{"formula": "Cu(111) with adsorbed I2 and no other surface species or termination layer", "case": "coverage 1.14 per nm², reacted: split into 2 × I (on Cu), 1 I-I bond opened", "xc": "RPBE", "minimum I-Cu distance between adsorbate I and surface Cu [Å]": 2.73}